Simulation summary

[PBEsol] K4Mg2SnSi [Amm2, No. 38]: shear modulus (Hill average) = 8.94 GPa, Young's modulus (Hill average) = 22.44 GPa, Poisson's ratio (Hill average) = 0.254, longitudinal speed of sound in a polycrystal = 3.647 km/s, transverse speed of sound in a polycrystal = 2.094 km/s, elastic Debye temperature = 210.1 K
[PBEsol] InTe [Fm-3m, No. 225], under 1.5 GPa: density of states within about 0.2 eV of the Fermi level = 0.426 states/eV per atom, mean Fermi velocity = 10.88 10⁵ m/s
[r²SCAN] VBAsO [P4/nmm, No. 129]: volume = 13.8 Å³/atom
[r²SCAN] MnN [I4/mmm, No. 139], +1% (100) biaxial strain: density of states within about 0.4 eV of the Fermi level = 0.302 states/eV per atom, largest spin moment on one atom = 3.490 μB, energy relative to the unstrained cell = 2.685 meV/atom, mean in-plane stress, positive in tension = 4.554 GPa; vs observed: unstrained MnN (θ, tetragonally distorted rocksalt, I4/mmm): ordered moment 3.3 μB (for Mn, 298 K, neutron powder diffraction)